Calculated properties

Crystal  Symmetry  System  Theory  Remark  Result
Ru2Nb2C3  C2/m  -1% biaxial strain in the (010) plane  r²SCAN  -  density of electronic states g(E) within roughly 0.2 eV on either side of the Fermi level 0.338 states/eV per atom; E(ε) − E(0) 2.991 meV atom⁻¹; direction-averaged in-plane stress σ_ip (positive for tension) -4.015 GPa
InGaTe3  P6_1  -  GGA-PBEsol  -  directional harmonic mean hole mass ⟨1/m_h*⟩⁻¹ 0.554 mₑ
TiS  P-6m2  +0.8% biaxial strain in the (11-20) plane  PBEsol+DMFT  -  largest persistent d-electron local moment in the paramagnet 0.061 Bohr magnetons; instantaneous d-shell moment (maximum over sites) 1.581 Bohr magnetons; quasiparticle mass enhancement factor m*/m_b 1.200
K3Tl2AuO2Te  P-4m2  -  r2SCAN+D3(BJ)-ATM  -  average volume per atom 28.5 Å³/atom
CaCuO2  P2_1/m  at 4 GPa  r²SCAN  -  lattice parameter a 3.424 Å; b-axis length 4.371 Å; c-axis lattice parameter 6.632 Å; D_calc 4.735 g/cm³; average nearest-neighbor distance ⟨d_NN⟩ 1.947 Å; minimum first-shell coordination distance d_min of Cu 1.844 Å
PbSrTi2O6  P4/mmm  -  mBJ  doubtful  m_e* 0.83 mₑ
AlTe  C2/m  on the lattice of GaTe  PBEsol+D3(BJ)  -  computed minimum vertical band gap 1.251 eV
CoIrPt4  Cmmm  -  PBEsol+DMFT  -  largest persistent d-electron local moment in the paramagnet 1.388 Bohr magnetons; instantaneous d-shell moment (maximum over sites) 1.831 Bohr magnetons; quasiparticle mass enhancement factor m*/m_b 1.984